First-principles data

Crystal & Symmetry & Case & Theory & Remark & Result \\
\hline
Si-I & - & carbon–antimony complex (C$_{Si}$–Sb$_{Si}$), charge 0, spin 1/2, about C3v symmetry, nucleus: Si with 1 C at 1.94 Å and 3 Si at 2.36 to 2.41 Å, 1.94 Å from the atom with the most spin, mean of 3 alike & HSE06 & the isotropic part lacks core polarization & smallest-magnitude principal value of the ²⁹Si hyperfine tensor 10.1 MHz; median-magnitude eigenvalue of A(²⁹Si) 11.7 MHz; ²⁹Si A-tensor eigenvalue of greatest magnitude 12.0 MHz \\
Ta(110) with one Ta atom 2.2 Å below the surface replaced by Si & - & - & r²SCAN+rVV10 on rescaled rev-vdW-DF2 geometries & the same calculation in rev-vdW-DF2 missed its lab check on pure metals & E$_{sub}$ (Si replacing Ta, solid Si and Ta as references) -0.37 eV; energy of segregation from the corresponding site 4.6 Å deep to this site (negative if favorable) 0.27 eV \\
tetragonal (P42/nmc) HfO2 & - & clamped to the polar phase's (111) plane at +1% biaxial strain, in its own lowest orientation & LDA & the same calculation in r2SCAN+rVV10 missed its lab check; functionals disagree widely & orientationally averaged static dielectric constant, clamped cell 64.6; static ε$_{zz}$ at fixed strain, z along the film normal and the fourfold axis at about 55° to z 44.7; smallest principal value of ε$_r$^S (static) 17.7; intermediate principal static κ at fixed strain 63.9; maximum principal static dielectric constant, strain-clamped 112.1 \\
O-deficient site (V_O) with added H close to the a-HfO$_2$/a-InGaZn$_4$O$_7$ interface & - & 0.6 angstroms inside the InGaZn$_4$O$_7$ (amorphous) from interface 1 & r²SCAN & one site in one model; a nearby site is lower; a lower state of another sort isn't counted; includes a wider rearrangement of the stack; a lower structure may be missing; the passivant doesn't stay bonded at the defect; its depth differs with its charge; not checked against measurements & passivation energy with respect to molecular H$_2$ for E$_F$ at midgap of amorphous InGaZn$_4$O$_7$ (exothermic < 0) -2.45 eV \\
electron-induced cleavage of a free Ru(C$_6$H$_6$)(C$_4$H$_6$) molecule into neutral Ru(C$_4$H$_6$), the C$_6$H$_6$⁺ fragment ion and 2 outgoing electrons & - & ligand: butadiene & B2GP-PLYP-D3(BJ)//ωB97X-D3(BJ) & not checked against measurements & thermodynamic threshold (T = 0 K) 12.59 eV \\
the gas-phase ion-pair formation e⁻ + OsO2F2 → OsOF2⁺ + O⁻ + e⁻ & - & - & ωB97M-V//ωB97X-D3(BJ) & not checked against measurements & thermodynamic threshold (T = 0 K) 12.90 eV \\
oxygen vacancy in amorphous InGaZnO$_4$ (cooling rate 3 K/ps) & - & number of atoms: 168, sample index: 1 & HISS & a learned potential made the glass; not checked against measurements; the highest saddle's energy is only estimated & E$_m$ (long-range, from the deepest site), q = +2 1.88 eV \\
Si$_{0.5}$Ge$_{0.5}$(100)-(2×1) with one H per dimer atom, after adsorption of 1.6 HCl per nm² & - & A = 1.23 nm² per surface cell & r²SCAN+rVV10 & a rebuilt layer, which a real surface needn't reach; one random arrangement of the alloy & q_Si from Bader analysis before modification, averaged over surface Si that will bond to 1 added Cl 0.91 e; avg. Bader partial charge, surface Si carrying 1 added Cl, after modification 0.89 e; average intact back-bond distance to Ge and Si prior to modification, for surface Si subsequently coordinated by 1 added Cl 2.404 Å; post-modification mean length of intact back-bonds to Ge and Si at surface Si sites with 1 added Cl 2.409 Å \\
pristine NiSi(010) in the Pnma setting with b as the smallest lattice parameter & - & Cl atom (bonded to Si, and to Ni of the surface) of intact adsorbed SiH3Cl, at a coverage of 0.89/nm² & r²SCAN ΔSCF on r²SCAN+rVV10 geometries & not checked against measurements; the thin slab distorts; the surface is metastable, as it has a lower form; partly dissociated, with a bond stretched by over 18%; at best metastable, as a reacted form is lower & Cl 2p3/2 core-electron binding energy shift (ΔCEBE) relative to Cl bound to Si in an isolated SiH$_3$Cl molecule once the adsorbate-free substrate's work function is added -3.45 eV; initial-state part of BE(Cl 2p3/2) + Φ(adsorbate-free surface) − BE(2p3/2 of Si-bonded Cl in SiH$_3$Cl gas) -0.23 eV; final-state effect on the Cl 2p3/2 core-electron binding energy shift from Cl bonded to Si in gaseous SiH$_3$Cl, with energy scales aligned by adding the adsorbate-free surface's work function -3.22 eV \\
reaction P2* → 2 P* on Si-terminated C54-TiSi2(111) & - & - & RPBE//rev-vdW-DF2 & - & transition-state energy relative to the adsorbed reactant 0.39 eV \\
wurtzite GaN & P63mc & Ga on N's site, charge +3, spin 1/2, about Cs symmetry, nucleus: Ga with 3 N at 1.89 Å, 3.38 Å from the atom with the most spin & r²SCAN on HSE06 geometries & this charge is never the stable one & nuclear quadrupole coupling constant (NQCC) of gallium-69 86.6 MHz; Voronoi atomic spin population ρ 0.034 electrons \\
gaseous HfF2(NH2)⁺ & - & singlet, cation of: amidodifluorohafnium & ωB97X-D3(BJ) & - & ZPVE 0.801 eV; lowest vibrational frequency in the harmonic approximation 100 cm⁻¹; harmonic wavenumber of the highest-frequency mode 3593 cm⁻¹ \\
P in place of one Mo atom 1.7 Å below the Si-terminated hexagonal MoSi2(10-11) surface & - & P relaxes off the site & r²SCAN+rVV10 on rescaled rev-vdW-DF2 geometries & the same calculation in rev-vdW-DF2 missed its lab check on pure metals; metastable, as the impurity lies lower away from the site & substitution energy of P for Mo (P referenced to gas-phase PH$_3$ minus 3/2 H$_2$, Mo to solid Mo) 1.78 eV; energy of segregation from the corresponding site 4.6 Å deep to this site (negative if favorable) -2.78 eV \\
a-Si$_3$N$_4$ surface bearing 4.3 NH$_2$ groups and 4.3 NH groups per nm² & - & reaction N-H* + MoCp2H2 → N-MoH2(C5H5)* + CpH (MoCp2H2 = bis(cyclopentadienyl)dihydridomolybdenum), lateral cell area 1.16 nm², under 10 Pa of gas & transition-state theory on HSE06-D3(BJ)//r²SCAN+rVV10 & r2SCAN+rVV10 missed its lab check on sticking probabilities; its edge-sharing tetrahedra may be unusually reactive; one patch of a glass that a learned potential made; the slab has a lower form & log10 of the site-normalized net reaction rate in s⁻¹ at 150 °C, with competing channels neglected -17.9; log10 of the site-normalized net reaction rate in s⁻¹ at 250 °C, with competing channels neglected -14.8; log10 of the site-normalized net reaction rate in s⁻¹ at 350 °C, with competing channels neglected -12.6; log10 of the site-normalized net reaction rate in s⁻¹ at 450 °C, with competing channels neglected -11.1 \\
CH$_3$NC(CH$_2$)NCH$_2$(a) → CH$_3$NC(CH$_2$)N(a) + CH$_2$(a) at the Si-terminated NiSi$_2$(111) surface & - & - & rev-vdW-DF2 & - & C-N bond length in the transition state (breaking bond) 2.00 Å; transition-state imaginary-mode wavenumber with immobile slab atoms, sign dropped 358 cm⁻¹; net Bader charge on the adsorbate in the activated complex -2.32 e; zero-point vibrational energy correction to the forward reaction barrier -0.07 eV \\
bare Cu(111) surface & - & reaction [C4H10O3P]* + Ru(tmm)(CO)3 → [C4H10O3P]Ru(tmm)(CO)2* + CO (Ru(tmm)(CO)3 = tricarbonyl(trimethylenemethane)ruthenium) at a full inhibitor layer of butylphosphonic acid (bound by BuPO3H2 → PC4H10O3* + ½ H2; 5.4 per nm²), less one molecule per cell,, lateral cell area 1.48 nm², under 10 Pa of gas & transition-state theory on optB88-vdW//r²SCAN+rVV10 & not checked against measurements; from a constrained structure, not a true saddle; the products lie above the transition state; the reference layer relaxed to a lower form; the top may be a constrained point on the way into the layer; with estimated vibrations & Arrhenius activation energy of the surface reaction starting from the adsorbed state at 250 °C 3.09 eV; log10 k$_{fwd}$ (k$_{fwd}$ in s⁻¹, adsorbed reactant) at 250 °C -17.7; log10 of the reactive sticking coefficient at 250 °C -34.1 \\
pristine Ir(111) & - & surface Ir atom (bonded to 9 Ir, and to C and Si of the adsorbate; 0.4 Å above the adsorbate-free surface's top heavy atom; one of 2 alike) beside reacted SiMe3(NHSiMe3) (split into C4H13NSi2 (on Ir) and 2 × CH3 (on Ir)), at a coverage of 0.98/nm² & r²SCAN+rVV10 & other products may be lower & d$_{min}$(Ir–Ir) 2.71 Å; longest Ir–Ir bond 3.02 Å; surface–adsorbate Ir–C bond length 2.14 Å; surface–adsorbate Ir–Si bond length 2.37 Å \\
AlMo$_3$ & Pm$\bar{3}$n & randomly distributed Al vacancies, defect-to-lattice-site ratio 12.0:100, corresponding to 48% of the aluminum positions & PBEsol & - & smallest nearest-neighbour separation between aluminum atoms 4.06 Å; shortest Al–Mo distance 2.67 Å; smallest nearest-neighbour separation between molybdenum atoms 2.34 Å \\
Ni/1H-MoTe$_2$ free-standing monolayer with one Te2 double vacancy, both Te atoms of a column removed (one Ni atom) & - & landing site, 61 atoms in the sheet supercell & r²SCAN+rVV10 & - & HOMO energy referenced to vacuum at the atom-bearing face -5.01 eV; energy of the lowest unoccupied state referenced to the atom-side vacuum level -3.96 eV \\
gaseous AsO(OH)2 & - & name: dihydroxooxoarsenic & ωB97M-V without VV10//ωB97X-D3(BJ) & not checked against measurements & mean electronic polarisability at zero frequency 6.68 Å3 \\
gaseous RuBr3⁻ & - & quintet, anion of: ruthenium tribromide & ωB97X-D3(BJ) & - & Hirshfeld charge of the ruthenium atom 0.25 e; Hirshfeld charge q(Br) per atom -0.42 e; unpaired spin population on ruthenium from Hirshfeld analysis 3.26; Hirshfeld spin population on each Br atom 0.25 \\
CH3C(CH2)N adsorbed on Si-terminated Mo3Si(110) & - & - & rev-vdW-DF2 & - & C–N bond distance in the adsorbate 1.39 Å \\
amorphous indium gallium oxide with an atomic In:Ga ratio of 1:5 & - & O atom (bonded to 3 Ga at 1.88 to 1.91 Å), quenched structure 2, no defects & LAK on r²SCAN geometries & such values missed their lab check; a learned potential made the glass & ¹⁷O quadrupole coupling constant (C_Q) 6.04 MHz \\
second transition state in the aqueous cleavage of the Ge-O bond of GeF3-OGe(OH)3 (a cluster model of GeO2) by H2O2 (keeping its O-O bond) & - & 3 further explicit waters, etchant at 1 mol/L, associative path; at this point: H transfer & B3LYP-D4/C-PCM & - & d(Ge–O) for the bond to the leaving group 1.764 Å; magnitude of the imaginary vibrational frequency 332 cm⁻¹ \\
amorphous In-Ga oxide (In:Ga = 2:1) & - & H atom (neighbours In at 1.77 Å (which has 4 O), In at 1.97 Å (5 O); nearest O at 2.50 and 2.76 Å) at an O vacancy holding one H (charge +1; as H on metal; the missing O was bonded to 2 In and 1 Ga; nearest metals In at 1.9 Å, In at 2.1 Å, Ga at 2.6 Å, Ga at 3.1 Å and Ga at 3.3 Å) & LAK on r²SCAN geometries & such values missed their lab check, which had only other elements; a learned potential made the glass & electric quadrupole coupling constant C_Q of the ²H nucleus 0.069 MHz; quadrupole asymmetry parameter η 0.32 \\
gas-phase electron-impact dissociative ionization HfBr + e⁻ → Hf⁺ + Br + 2e⁻ & - & - & PBE0-D3(BJ)//ωB97X-D3(BJ) & not checked against measurements; includes a large, rough spin-orbit shift; an atom's spin-orbit lowering may be too small & thermodynamic threshold (T = 0 K) 10.91 eV \\
the Zr adatom on Al/Zr-terminated L12 Al3Zr(100) & - & ideal cut, lowest-energy termination & PBEsol & the same calculation in r2SCAN missed its lab check on pure metals' adatoms; no saddle was resolved above the path's highest minimum; the saddle point is unconfirmed; uses lower magnetic states in which it wasn't relaxed & migration energy E$_m$ 0.76 eV; E$_a$ of diffusion, formation energy included, stoichiometric crystal at 300 °C 3.51 eV \\
gaseous SiF(OSiMe3) & - & name: fluoro(trimethylsiloxo)silicon & ωB97M-V//ωB97X-D3(BJ) & not checked against measurements & adiabatic electron affinity (AEA) 0.00 eV \\
zincblende AlAs & F$\bar{4}$3m & germanium-for-aluminum substitution (Ge$_{Al}$) & r²SCAN & - & number of singly occupied orbitals in the +1 charge state 0.0; number of singly occupied orbitals in the 0 charge state 1 \\
O vacancy near the interface of orthorhombic Hf$_{0.5}$Zr$_{0.5}$O$_2$(100) on amorphous SiO$_2$ & - & 1.8 Å into the amorphous SiO2 from interface 1, total charge 0, reaction: Si-Si + a free H atom → Si• + H-Si, or a bridge of H & r²SCAN & one path at one site in one model; an end point may not be fully relaxed; may include a change elsewhere in the stack; the path dips below its end; not checked against measurements & reaction energy -0.44 eV \\
gas-phase reaction Ga(acac)3 + HF → GaF(acac)2 + Hacac & - & acac: acetylacetonato & PBE0-D3(BJ) & not checked against measurements; the barrier from the reactants' complex may be much higher & one-step activation enthalpy at 298 K relative to the separated reactants 58.4 kJ mol⁻¹; entropy of the transition state relative to the separated reactants at 298 K and 1 bar, single step -141 J/(mol K) \\
SiC & P6$_3$mc & B substituting for Si at the C-core basal-plane 30° Shockley partial, 4H polytype, Burgers vector 1/3⟨1-100⟩, line along ⟨11-20⟩, glide plane (0001), core structure: glide set, with its core atoms paired along the line, one defect per 12.3 Å of line & HSE06 on r²SCAN geometries & not checked against measurements & ground-state charge of the core-segregated defect with E$_F$ at the middle of the band gap -1 e; ground-state charge of the defect in bulk material away from the dislocation, E$_F$ at the middle of the band gap -1 e; +1/0 charge-state transition energy at the dislocation core, referenced to the bulk valence band edge 0.73 eV; 0/-1 charge-state transition energy at the dislocation core, referenced to the bulk valence band edge 0.76 eV; ε(0/-1) − E$_{VBM}$ in the bulk 0.15 eV \\